First-principles data

Task: estimate the vdW-DF-cx result for TiCoRhSi (Cmmm) (at 10 gigapascals).
Answer: density of states N(E) averaged over approximately EF ± 0.4 eV 0.641 states/eV per atom

Q: What does r2SCAN+D3(BJ)+SOC give for MgZr2Pt9 (P4/mmm) (biaxially strained by +2% in the (110) plane, cell otherwise fixed)?
A: The density of states N(E) averaged over approximately EF ± 0.4 eV is 0.553 states/eV per atom.

Q: What does DFT-PBEsol give for HfTa2Co3Zn6 (Cmm2) (on the lattice of HfTa2Rh3Zn6)?
A: The density of states N(E) averaged over approximately EF ± 0.4 eV is 0.678 states/eV per atom.

Q: What does DFT-HSE06 give for TiIr2 (Pnma)?
A: The density of states N(E) averaged over approximately EF ± 0.4 eV is 0.438 states/eV per atom, the arithmetic mean of the Voigt and Reuss shear moduli is 155.6 GPa, the E_Hill is 397.4 GPa, the relative energy vs. the Cmmm polymorph is 53.53 meV/atom, the ν (Hill average) is 0.277 and the polycrystalline longitudinal sound velocity is 5.503 km/s.

Task: estimate the DFT-r2SCAN result for CoPt2Ni9 (P-3m1).
Answer: density of states N(E) averaged over approximately EF ± 0.4 eV 0.907 states/eV per atom, spin polarization near EF -66.27 % and largest local magnetic moment (spin contribution) 2.008 μB

Q: What does DFT-r2SCAN give for Ti4CoAg8Al3 (P4/mmm) (at 8 GPa)?
A: The density of states N(E) averaged over approximately EF ± 0.4 eV is 0.519 states/eV per atom, the spin polarization near EF is 6.89 % and the largest local magnetic moment (spin contribution) is 1.941 μB.

Task: estimate the DFT-PBEsol result for Nb4MnRu (Pmmn).
Answer: density of states N(E) averaged over approximately EF ± 0.4 eV 0.726 states/eV per atom

Q: What does DFT-r2SCAN give for CaGaGe (P63/mmc)?
A: The density of states N(E) averaged over approximately EF ± 0.4 eV is 0.224 states/eV per atom.

Q: What does GAM give for PdNi6Sn4 (P3m1)?
A: The density of states N(E) averaged over approximately EF ± 0.4 eV is 0.579 states/eV per atom.

Task: estimate the TASK result for PdCo6Au2In3 (P3m1).
Answer: density of states N(E) averaged over approximately EF ± 0.4 eV 0.669 states/eV per atom, spin polarization near EF -65.26 % and largest local magnetic moment (spin contribution) 2.160 μB

Task: estimate the DFT-PBEsol result for La4SbS7 (P-4m2).
Answer: density of states N(E) averaged over approximately EF ± 0.4 eV 0.214 states/eV per atom

Task: estimate the DFT-r2SCAN result for Ag2SnBiTe4 (Cmmm).
Answer: density of states N(E) averaged over approximately EF ± 0.4 eV 0.429 states/eV per atom and E − E(P2/m ordering) 75.35 meV/atom

Q: What does DFT-r2SCAN give for Cr3Mg4Al4 (Cm)?
A: The density of states N(E) averaged over approximately EF ± 0.4 eV is 0.354 states/eV per atom, the spin polarization near EF is -23.56 % and the largest local magnetic moment (spin contribution) is 3.831 μB.

Task: estimate the DFT-r2SCAN result for Lu2AsTe (P-3m1).
Answer: density of states N(E) averaged over approximately EF ± 0.4 eV 0.361 states/eV per atom and E − E(P63/mmc ordering) 102.6 meV/atom

Task: estimate the DFT-r2SCAN result for FeIrO4 (I41md).
Answer: density of states N(E) averaged over approximately EF ± 0.4 eV 0.410 states/eV per atom, spin polarization near EF 26.61 % and largest local magnetic moment (spin contribution) 3.860 μB

Q: What does DFT-PBEsol give for PbMn6Te7 (R3m) (remark: doubtful)?
A: The density of states N(E) averaged over approximately EF ± 0.4 eV is 0.530 states/eV per atom, the spin polarization near EF is -19.67 % and the largest local magnetic moment (spin contribution) is 4.278 μB.